Calculated properties

Au5Sn in No. 12 by DFT (LDA) (remark: doubtful: it includes the strain energy of another functional's geometry) => ΔHf -0.03 eV/atom [observed: Au5Sn (ζ′, hcp, R32): formation enthalpy -34.8 kJ/mol, or -0.0601 eV/atom]
RhAgF6 in No. 148 by hybrid DFT (HSE06) => total magnetic moment per atom 0.25 Bohr magnetons per atom
Sn2BO3Br in No. 150, constrained to the Pb2BO3Br lattice by DFT (r2SCAN) => C33 31.75 GPa, C44 10.25 GPa, Poisson's ratio (Hill) 0.286, polycrystalline longitudinal sound velocity 3.251 km/s, polycrystalline transverse sound velocity 1.779 km/s, Debye temperature from elastic wave velocities 214.4 K
In6WO12 in No. 148, +2.4% [0001] uniaxial strain by DFT (PBEsol) => calculated band gap 1.89 eV
VCrB2 in Amm2, +1.5% biaxial strain in the (001) plane by PET-OMAD-S (machine-learned potential) => atomic volume 8.7 Å³ per atom
Mn2Ge in No. 194 by MS2 => mean density of states in a window of roughly ±0.2 eV centred on EF 0.554 states/eV per atom, near-EF spin polarization -29.16 %, largest local magnetic moment (spin contribution) 2.756 μB
Sr2CaIrS6 in No. 14 by DFT (r2SCAN) => atomic volume 22.7 Å³ per atom
In3N2Sb in No. 157 by r²SCAN-L => mean density of states in a window of roughly ±0.4 eV centred on EF 0.211 states/eV per atom
CH4N2Se in No. 26, constrained to the CH4N2S lattice by GW (G0W0 from HSE06) (remark: doubtful: a control may not isolate what it is meant to, or may not be quite as described) => calculated minimum vertical band gap 5.551 eV
Ba3SrFe2S9 in No. 156 by DFT (r2SCAN) (remark: not the ground state) => mean density of states in a window of roughly ±0.4 eV centred on EF 0.533 states/eV per atom, largest local magnetic moment (spin contribution) 3.305 μB
C18H12P4 in P-1, at 1 GPa by rev-vdW-DF2 => electron band mass 0.97 m₀
Ti2RuFeO6 in No. 8 by MACE-MPA-0 (machine-learned potential) (remark: doubtful: it relaxed to a cell whose proportions differ from the given one's by over 8%) => Hill-averaged shear modulus GH 20.97 GPa, polycrystalline Young's modulus (Hill) 59.02 GPa, Poisson's ratio (Hill) 0.407, polycrystalline longitudinal sound velocity 5.849 km/s, polycrystalline transverse sound velocity 2.317 km/s, Debye temperature from elastic wave velocities 318.2 K